With DFT (PBEsol), we obtain for monoclinic (P21/c) Hf0.5Zr0.5O2 with Ta on 6.25% of the cation sites and N on 3.12% of the anion sites (stress-free, one quasi-random Hf15Zr15Ta2O62N2 cell) (remark: not checked against measurements) an average high-frequency dielectric constant ε_∞ of 5.30.

With DFT (r2SCAN), we obtain for nitrogen vacancy near the interface of silicon (001) with Si3N4 (layer: amorphous Si3N4, distance from interface 1: 3.2 Å, bonded atoms: 3 Si) (remark: one site in one model; shallow levels aren't counted; the defect moves or rebonds away from this site) a most stable defect charge state with the Fermi energy at the top of the silicon valence band of 1 e and a thermodynamically stable charge state for E_F at the Si CBM of -1 e.